Calculated properties

| crystal | symmetry | case | functional | remark | result |
|---|---|---|---|---|---|
| (001)-oriented Si with an otherwise Cl-saturated 2×1 surface reconstruction | - | reaction SiF4(g) → SiF3* + F* (dissociative adsorption) at the two atoms of one dimer (bare Si and bare Si), 2.36 nm² supercell | rev-vdW-DF2//r2SCAN+rVV10 | r2SCAN+rVV10 missed its lab check on barriers | Ea (from the adsorbed state) 0.43 eV; relative energy of the TS (separated reactants = 0) 0.13 eV; Ea,rev 1.77 eV; overall energy barrier (largest rise from any state to a subsequent one) 0.43 eV |
| 4H-SiC | - | Ge_Si-H_i associate, 4H polytype, charge 0, spin 1/2, on the quasi-cubic site of Si, about Cs symmetry, nucleus: Si with 4 C at 1.87 to 1.89 Å, 3.97 Å from the atom with the most spin, mean of 2 alike | r2SCAN on HSE06 geometries | this charge is never the stable one | net unpaired spin inside the atomic Voronoi polyhedron 0.017 electrons |
| dissociation of adsorbed NH into adsorbed H and N on Al/Sc-terminated Al3Sc(111) | - | - | rev-vdW-DF2 | not checked against measurements | ΔE_rxn (species adsorbed separately) 0.40 eV |
| the gas-phase dissociation Zn(OSiMe3)2⁺ → Zn(OSiMe3)⁺ (rearranged) + OSiMe3 | - | - | ωB97M-V//ωB97X-D3(BJ) | not checked against measurements | fragmentation energy at 0 K 1.46 eV |
| MoP2 | #36 | - | r2SCAN+rVV10//rev-vdW-DF2 | not checked against measurements | heat of formation (from solid Mo and black phosphorus) -0.58 eV atom⁻¹ |
| Mg–Br pair (neutral atoms, isolated) | - | energies in the center-of-mass system, classical scattering by the repulsive branch of the lowest state identified | scalar-relativistic LDA | not checked against measurements | momentum transfer cross-section σmt at a collision energy of 100 eV 3.30 Å² |
| rutile TiO2/GeO2 (001) superlattice | - | layers alternately 2 and 1 cation planes thick, unstressed P21/c cell, parent rutile coordinate system with a ≤ b | PBEsol on r2SCAN+rVV10 geometries | not checked against measurements | a-axis Born effective charge averaged over the Ti atoms 5.92 e; mean Ti BEC along b 5.94 e; average c-axis Born charge of titanium 7.08 e; a-axis Born effective charge averaged over the Ge atoms 4.76 e; mean Ge BEC along b 4.77 e; average c-axis Born charge of germanium 5.13 e |
| Hf adatom defect on a suspended 1T-SnS2 monolayer | - | - | DFT-HSE06 | the same atoms are lower as another defect; such sites, shapes and spins missed their lab check | total spin moment, charge state -1 1 μ_B; d_min(Hf–S) in charge state -1 2.43 angstrom; height of the Hf atom above the outermost atomic plane (q = -1) 0.09 angstrom; Bader charge of Hf for the defect in charge state -1 1.87 e; total spin moment, charge state -2 0.0 μ_B; d_min(Hf–S) in charge state -2 2.40 angstrom |
| LaF3 surface with (0001) orientation | - | reaction La* + 3 F* + SiCl4(g) → La vacancy + LaF2Cl(g) + SiFCl3(g) at a top La atom (originally bonded to 9 F), 1.33 nm² surface cell | r2SCAN+rVV10 | this method missed its lab check on which materials etch | overall reaction energy per removed atom 5.76 eV |
| C2(ads) → 2 C(ads) on RuAl(100) (Al termination) | - | - | rev-vdW-DF2 | this method missed its lab check | Ea from the adsorbed reactant 2.33 eV |
| the aqueous cleavage of the Si-N bond of SiCl(OH)2-NHSiH3 (a cluster model of nitride with leftover Cl) by water | - | 3 further explicit waters, in pure water, associative path | ωB97M-V/SMD//B3LYP-D4 | this method missed its lab check; in ωB97M-V/SMD it lies below a neighboring minimum, so is no barrier from that side | Gibbs free energy of the second transition state (H transfer) relative to the separated reactants at 25 °C 48.8 kJ/mol; G(TS3, H transfer) − G(isolated reactants) at 25 °C 54.9 kJ/mol |
| HCl-induced splitting of Al(OH)2(H2O)-OAl(OH)2(H2O) (Al2O3 model cluster) at its Al–O bond under aqueous conditions | - | via initial addition of the incoming ligand to the metal, 1 M etchant as a preformed complex, 3 added explicit waters | ωB97M-V/C-PCM//B3LYP-D4 | this method missed its lab check; the change with temperature is unreliable; the metal has fewer neighbors than in many solids, so may react far more easily than its film; the metal may hold too few waters; ωB97M-V's barriers on metals are below measured ones; forms with a further bridge, which can be much lower, were left out | log10 k (Eyring, per bond, k in s⁻¹, 80 °C, 1 M preassociated etchant) 3.8 |
| 3-layer MoS2 nanosheet with mirror-symmetric AbA–BcB–AbA stacking | - | sites labeled bottom to top, uppercase for anions, external vertical electric field D/ε0, upward taken as positive, frozen geometry | r2SCAN+rVV10 | not checked against measurements | calculated E_CBM − E_VBM at 2 V/nm 0.918 eV |
| interstitial Cl in amorphous InGaZnO4 (cooled at 3 K/ps) | - | at a site where it rests at charge -1 as a chloride ion, with Cl bonded to Ga at 2.56 Å, Zn at 2.78 Å, Zn at 2.79 Å, Fermi level at the conduction band minimum, against ½Cl2 | DFT-r2SCAN | a learned potential made the glass; not checked against measurements; one site in one model | ΔEf (charge -1) -0.78 eV |
| non-crystalline In–Ga–Zn oxide with [In]:[Ga]:[Zn] = 4:1:1 | - | In atom (neighbours O at 2.08, 2.11, 2.17, 2.21 and 2.25 Å; nearest metal Zn at 3.15 Å; 2.44 Å from the defect) at an O vacancy (charge +2; the missing O was bonded to 3 In and 1 Zn; nearest metals Zn at 2.1 Å, In at 2.4 Å, In at 2.7 Å, In at 2.8 Å and Ga at 3.2 Å) | DFT-r2SCAN | not checked against measurements; a learned potential made the glass; includes a lasting rearrangement of the glass; without the cell's charged background, about 0.2 eV higher per unit of positive charge; with the core hole its sign may differ | initial-state contribution to the In 1s binding energy shift from the average over In atoms in the defect-free film 0.65 eV; In 1s BE shift (initial state only, same atom, defective minus pristine) 0.61 eV |
| amorphous InGaO_x (In/Ga = 1/2) | - | O atom (bonded to 3 In and 1 Ga; 3.40 Å from the defect) at interstitial H (charge +1; as a hydroxyl; nearest metals Ga at 2.3 Å, In at 2.5 Å, Ga at 2.7 Å, Ga at 2.8 Å and In at 3.1 Å) | HSE06 on r2SCAN geometries | such values missed their lab check; a learned potential made the glass | C_Q(¹⁷O) 1.42 MHz |
| reaction Rh(EtCp)(cod)* → Rh(cyclo[CH2CH2CHCHCH2CHCHCH])(EtCp)* + H* on Rh(111) | - | cod: 1,5-cyclooctadiene | rev-vdW-DF2 | - | d(C–H) at the transition state for the bond being cleaved 1.57 angstrom; ν‡ (magnitude of the imaginary frequency, fixed slab) 867 cm-1; total net Bader charge of the adsorbed species in the TS geometry 0.18 e; zero-point energy correction to the forward activation energy -0.15 eV |
| P-doped silica glass (PSG, atomic P/Si = 1/8, Si32P4O74 supercell) | - | one NH3 molecule, at rest in the lowest-energy site of one cell, centered 2.05 Å from the nearest atom of the pristine glass, shortest contact N–Si 1.99 Å | r2SCAN+rVV10 | the glass is a bond-switching model | harmonic wavenumber ν̃ of the highest-frequency guest mode in a rigid glass matrix 3500 cm-1; 2nd highest harmonic eigenfrequency of the guest with the glass immobilised 3480 cm-1; 3rd highest harmonic frequency of the guest (host atoms fixed) 3380 cm-1; 4th highest harmonic frequency from the guest-only partial Hessian 1620 cm-1; 5th highest harmonic frequency from the guest-only partial Hessian 1580 cm-1; 6th highest harmonic frequency from the guest-only partial Hessian 1370 cm-1 |
| C54 TiSi2(001) / 4 atomic planes of Mo2N (fcc metal with ordered N in half of its octahedral holes)(001) / C54 TiSi2(001) junction | - | bottom/middle/top, coincidence cell of 7:8:7 surface cells, strained by ≤ 2%, close-packed rows at 14° (middle vs bottom) and 14° (top vs middle), c > b > a | DFT-r2SCAN | an idealized interface | interfacial separation between Mo2N and the underlying TiSi2 2.28 angstrom; nearest-neighbour Si–N spacing (minimum) between the underlying TiSi2 and the Mo2N 2.94 angstrom; nearest-neighbour Si–Mo spacing (minimum) between the underlying TiSi2 and the Mo2N 2.42 angstrom; nearest-neighbour Ti–N spacing (minimum) between the underlying TiSi2 and the Mo2N 2.15 angstrom; nearest-neighbour Ti–Mo spacing (minimum) between the underlying TiSi2 and the Mo2N 2.63 angstrom |
| H2* → 2 H* on EtCp-precovered Ru(0001) (1.3 EtCp/nm²) | - | surface cell area 1.59 nm² | RPBE//rev-vdW-DF2 | an adsorbed state may be short-lived | Ea from the adsorbed reactant 0.20 eV |
| (110) face of bare tungsten | - | ordered monolayer of the phosphonic acid C11H25O3P (R-PO(OH)2 → RPO3H* + ½ H2, R = undecyl) | r2SCAN+rVV10 on rev-vdW-DF2 geometries | not checked against measurements; a small difference, which magnifies errors | reaction energy per additional molecule as coverage goes from 3.54 to 4.04 nm⁻² (negative if favourable) -4.3 eV; reaction energy per additional molecule as coverage goes from 4.04 to 4.72 nm⁻² (negative if favourable) -4.9 eV |
| gaseous Zn(NHtBu)2 | - | name: bis(tert-butylamido)zinc | ωB97X-D3(BJ) | - | zero-point energy 7.523 eV |
| Ga–Pt pair (neutral atoms, isolated) | - | lowest-lying state found, measured from the free-atom dissociation limit | scalar-relativistic PBE0 | not checked against measurements | interatomic potential energy U(r) at r = 0.35 Å 8363.6 eV; interatomic potential energy U(r) at r = 0.4 Å 5705.1 eV; interatomic potential energy U(r) at r = 0.45 Å 4022.9 eV; interatomic potential energy U(r) at r = 0.5 Å 2888.6 eV; interatomic potential energy U(r) at r = 0.6 Å 1512.1 eV; interatomic potential energy U(r) at r = 0.7 Å 832.9 eV |
| reactant complex of the gas-phase abstraction Ru(EtCp)(dmpd) + CH3 → Ru(cyclo[C(CH2CH2)CHCHCHCH])(dmpd) + CH4 | - | doublet; dmpd: 2,4-dimethylpentadienyl | ωB97M-V//ωB97X-D3(BJ) | not checked against measurements | enthalpy at 298 K with respect to the infinitely separated reactants -31.7 kJ/mol |